With MACE-MPA-0 (machine-learned potential), we obtain for beryllium zinc sulfide (BeZnS2) [R3m, rhombohedral] (+1.6% (0001) biaxial strain, out-of-plane dimension fixed) an elastic strain energy of 4.952 meV per atom and an avg. in-plane stress (+ = tension) of 2.779 GPa.
Calculations on chalcopyrite GaAgTe2 ([100], [001] shear strain component = +2.4%) with DFT-r2SCAN yield an elastic strain energy of 1.337 meV per atom and a τ of 0.586 GPa.
Calculations on ordered Mg0.5Cd0.25Zn0.25Te [P-4m2, tetragonal] (biaxially strained by +2% in the (110) plane) with LDA+U yield an elastic strain energy of 3.282 meV per atom and an avg. in-plane stress (+ = tension) of 0.827 GPa.
With EAM (force field), we obtain for purple plague (Al2Au) [Fm-3m, cubic] (-1.5% (111) biaxial strain, out-of-plane dimension fixed) an elastic strain energy of 3.008 meV per atom and an avg. in-plane stress (+ = tension) of -1.684 GPa.
Calculations on barium indium oxide (Ba3In2O6) [I4/mmm, tetragonal] (biaxially strained by +1% in the (110) plane) with MACE-MPA-0 (machine-learned potential) yield an elastic strain energy of 1.900 meV per atom and an avg. in-plane stress (+ = tension) of 1.650 GPa.
With PET-OMat-S+D3(BJ) (machine-learned potential), we obtain for ordered In0.75Al0.25As [R3m, rhombohedral] (uniaxial strain ε = +2.4% along [11-20]) an elastic strain energy of 3.378 meV per atom and an axial stress under uniaxial loading (tensile positive) of 1.686 GPa.
Calculations on BaScSiF [P4/nmm] (+0.75% biaxial strain in the (100) plane) with HISS yield an elastic strain energy of 0.810 meV per atom and an avg. in-plane stress (+ = tension) of 0.683 GPa.
With SevenNet-l3i5 (machine-learned potential), we obtain for A15 Nb3Ge (uniaxial strain ε = +0.75% along [110]) an elastic strain energy of 0.527 meV per atom and an axial stress under uniaxial loading (tensile positive) of 1.308 GPa.
Calculations on the Ti-Nb-Mo compound TiNb2Mo3 [Cmm2, orthorhombic] (biaxially strained by +1.2% in the (100) plane) with MACE-MPA-0 (machine-learned potential) yield an elastic strain energy of 5.323 meV per atom and an avg. in-plane stress (+ = tension) of 4.171 GPa.
With rev-vdW-DF2, we obtain for rock-salt SrO (uniaxial strain ∥ [111]: -2.4%, transverse dimensions constant) an elastic strain energy of 5.180 meV per atom and an axial stress under uniaxial loading (tensile positive) of -3.954 GPa.
Calculations on W2OF8 [C2/m, monoclinic] (biaxially strained by +3.6% in the (001) plane) with r2SCAN+rVV10 yield an elastic strain energy of 2.284 meV per atom and an avg. in-plane stress (+ = tension) of 0.620 GPa.
With DFT-r2SCAN, we obtain for Cs2H2FCl3 [Fmm2] (+2.4% uniaxial strain along [100]) an elastic strain energy of 0.677 meV per atom and an axial stress under uniaxial loading (tensile positive) of 0.325 GPa.